First-principles data

| Compound | Case | Method | Remark | Result |
|---|---|---|---|---|
| a shorted capacitor of polar (Pca21) Hf0.5Zr0.5O2 (001) between Mo(110) electrodes | 8 cation planes thick, ordered alloy, bcc Mo strained to fit the film, abrupt single-domain model, polarization counted from cubic fluorite, with 1/2 O removed for each outermost cation at its top interface, at the bottom electrode | TASK on r2SCAN+rVV10 geometries | the same calculation in r2SCAN+rVV10 missed its lab check; includes any change in the interface's bonding | change in the electron barrier on polarization switching (pointing away from the electrode minus toward it) 0.13 eV |
| a shorted capacitor of polar (Pca21) Hf0.5Zr0.5O2 (111) between Ru(0001) electrodes | 6 cation planes thick, ordered alloy, hcp Ru strained to fit the film, abrupt single-domain model, polarization counted from cubic fluorite, with Nb in place of all the outermost cations and 1/2 O added for each outermost cation at its top interface, at the top electrode | LDA on r2SCAN+rVV10 geometries | the same calculation in r2SCAN+rVV10 missed its lab check; includes any change in the interface's bonding | change in the electron barrier on polarization switching (pointing away from the electrode minus toward it) -0.29 eV |
| short-circuited capacitor of tetragonal P4mm BaTiO3(001) with TiN(001) electrodes | 16 cation planes thick, ending in TiO2 below and BaO above, rock-salt TiN strained to fit the film, abrupt single-domain model, at the bottom electrode | spin-polarized r2SCAN+rVV10 on geometries relaxed without spin | the same calculation in r2SCAN+rVV10 missed its lab check; the electrode is strained by up to 6.1%; carriers spilled into the film in r2SCAN+rVV10, so barriers and fields reflect a pinned band edge, not the interface; rough, as the potential in the film isn't linear; includes any change in the interface's bonding | change in the electron barrier on polarization switching (pointing away from the electrode minus toward it) 0.05 eV |
| P4mm BaTiO3(001) ferroelectric capacitor with RuO2-terminated SrRuO3(001) top and bottom electrodes in short circuit | 17 cation planes thick, ending in BaO, cubic perovskite SrRuO3 strained to fit the film, abrupt single-domain model, with Ca in place of all the outermost cations at its top interface, at the bottom electrode | LDA on r2SCAN+rVV10 geometries | the same calculation in r2SCAN+rVV10 missed its lab check; sensitive to spin; a band edge may be pinned at the Fermi level; a band edge is near the Fermi level in r2SCAN+rVV10, so carriers may spill into the film; includes any change in the interface's bonding | change in the electron barrier on polarization switching (pointing away from the electrode minus toward it) 0.73 eV |
| (001)-oriented ferroelectric PbTiO3 film (P4mm) sandwiched between short-circuited rhodium-terminated RhAl(001) electrodes | 17-cation-layer film, TiO2 termination, CsCl-structured RhAl strained to the film lattice, abrupt monodomain model | r2SCAN+rVV10 | this method missed its lab check; the electrode is strained by up to 7.8%; carriers spilled into the film in r2SCAN+rVV10, so barriers and fields reflect a pinned band edge, not the interface; includes any change in the interface's bonding | change in the electron barrier on polarization switching (pointing away from the electrode minus toward it) 1.10 eV; change in the electron barrier on polarization switching (pointing away from the electrode minus toward it, scaled to a thick film) 1.39 eV; effective screening length 0.067 Å |
| MFM capacitor at V = 0 (film: Pca21 Hf0.5Zr0.5O2 (001), both electrodes: W (110)) | 8 cation planes thick, ordered alloy, bcc W strained to fit the film, abrupt single-domain model, polarization counted from cubic fluorite, with 1/2 F added for each outermost cation at its top interface, at the top electrode | PBEsol on r2SCAN+rVV10 geometries | the same calculation in r2SCAN+rVV10 missed its lab check; includes any change in the interface's bonding | change in the electron barrier on polarization switching (pointing away from the electrode minus toward it) -0.47 eV |
| short-circuited Pt(001)/PbTiO3(001)/Pt(001) capacitor with a tetragonal P4mm film | 17 cation planes thick, ending in PbO, fcc Pt strained to fit the film, abrupt single-domain model, with Ca in place of all the outermost cations at its top interface, at the top electrode | RPBE on r2SCAN+rVV10 geometries | the same calculation in r2SCAN+rVV10 missed its lab check; carriers spilled into the film in r2SCAN+rVV10, so barriers and fields reflect a pinned band edge, not the interface; includes any change in the interface's bonding | change in the electron barrier on polarization switching (pointing away from the electrode minus toward it) 1.68 eV |
| a shorted capacitor of wurtzite Al0.67Sc0.33N (0001) between Ti-ended TiB2(0001) electrodes | 8 cation planes thick, ordered alloy with zigzag chains of the rarer cation, AlB2-type TiB2 strained to fit the film, abrupt single-domain model | RPBE on r2SCAN+rVV10 geometries | the same calculation in r2SCAN+rVV10 missed its lab check; the electrode is strained by up to 6.8%; sensitive to spin; includes any change in the interface's bonding | change in the electron barrier on polarization switching (pointing away from the electrode minus toward it) -1.07 eV |
| short-circuited Pt(001)/KNbO3(001)/Pt(001) capacitor with a tetragonal P4mm film | 17 cation planes thick, ending in NbO2, fcc Pt strained to fit the film, abrupt single-domain model | RPBE on r2SCAN+rVV10 geometries | the same calculation in r2SCAN+rVV10 missed its lab check; sensitive to the k-mesh; carriers spilled into the film in r2SCAN+rVV10, so barriers and fields reflect a pinned band edge, not the interface; includes any change in the interface's bonding | change in the electron barrier on polarization switching (pointing away from the electrode minus toward it) 0.47 eV |
| shorted parallel-plate capacitor made of (0001)-oriented WZ Al0.67Sc0.33N and (111)-oriented, nitrogen-terminated VN electrodes | 8-cation-layer film, minority cations ordered in zigzag chains, NaCl-type VN electrodes strained to the film's lattice, monodomain, sharp interfaces | RPBE on r2SCAN+rVV10 geometries | the same calculation in r2SCAN+rVV10 missed its lab check; an electrode reconstructed; sensitive to spin; includes any change in the interface's bonding | change in the electron barrier on polarization switching (pointing away from the electrode minus toward it) 0.06 eV |
| a shorted capacitor of tetragonal (P4mm) PbTiO3 (001) between SrO-ended SrRuO3(001) electrodes | 17 cation planes thick, ending in TiO2, cubic perovskite SrRuO3 strained to fit the film, abrupt single-domain model, with Sn in place of all the outermost cations at its top interface, at the top electrode | PBEsol with a finer k-mesh on r2SCAN+rVV10 geometries | the same calculation in r2SCAN+rVV10 missed its lab check; sensitive to spin; a band edge is near the Fermi level in r2SCAN+rVV10, so carriers may spill into the film; carriers spilled into the film in r2SCAN+rVV10, so barriers and fields reflect a pinned band edge, not the interface; includes any change in the interface's bonding | change in the electron barrier on polarization switching (pointing away from the electrode minus toward it) 1.10 eV |
| orthorhombic (Pca2_1) Hf0.5Zr0.5O2(001) ferroelectric capacitor with Ti-terminated TiN(111) electrodes at zero bias | d = 6 cation planes, ordered cation sublattice, B1-phase TiN strained to be commensurate with the film, one domain, abrupt junctions, P referred to the cubic fluorite parent phase | r2SCAN+rVV10 | this method missed its lab check; the film is so thin that its interfaces distort its middle; includes any change in the interface's bonding | change in the electron barrier on polarization switching (pointing away from the electrode minus toward it) 0.35 eV; change in the electron barrier on polarization switching (pointing away from the electrode minus toward it, scaled to a thick film) 0.44 eV; effective screening length 0.036 Å |